Simulation summary

CrRh8 (I4/mmm) | PBEsol | D(E) averaged from about 0.2 eV below to about 0.2 eV above EF 1.012 states/eV per atom | arithmetic mean of the Voigt and Reuss shear moduli 175.3 GPa | modulus of elasticity (Hill average) 439.0 GPa | C11 547.4 GPa | C12 120.2 GPa | C13 215.0 GPa
PZO (PbZrO3) (Pbam) | r2SCAN+rVV10 (remark: doubtful: it includes the strain energy of another functional's geometry) | enthalpy of formation -2.78 eV per atom
GeNiTa (P-62m), neutral Ni antisite on the Ge site (next to 6 Ni and 3 Ta), 27-atom supercell | r2SCAN | average outward relaxation of the first-neighbor shell around the defect -0.071 Å | maximum atomic displacement in the host lattice 0.220 Å
ordered Ba0.75Sr0.25Au (Im-3m), neutral Sr vacancy, 32-atom supercell | r2SCAN | D(E) averaged from about 0.4 eV below to about 0.4 eV above EF 0.699 states/eV per atom
As10BaGe7P2 (P-1) | r2SCAN (remark: doubtful) | effective mass of electrons 0.48 m_e
zirconium diselenide (ZrSe2) (P-6m2), two-dimensional structure, layer count 5 | HSE06+D3 | cleavage energy 0.55 J/m2
In2Ti5 (C2/m), Ga substituting for In, substitution level 1/8 | HSE06 | D(E) averaged from about 0.4 eV below to about 0.4 eV above EF 0.627 states/eV per atom
ordered InP0.5As0.5(100) (Pmn2_1), thickness t = 4.2 Å | HSE06 | E_vac − E_CBM 3.33 eV
Bi2O9Si3 (P6_3/m) | HSE06 | a-axis lattice constant 6.862 Å | lattice constant c 9.616 Å
PbS2Sn(010) (Pmmn), thickness t = 5.8 Å | PET-OMAD-S (machine-learned potential) | surface energy per unit area 0.13 J/m2
ordered Ga0.5Al0.5As(11-20) (P-3m1), thickness t = 11.2 Å | SCAN+rVV10 | work function 5.58 eV
Ba2F6Ni(0001) (P-3m1), thickness t = 9.0 Å | r2SCAN | highest spin moment of any atom 1.732 μ_B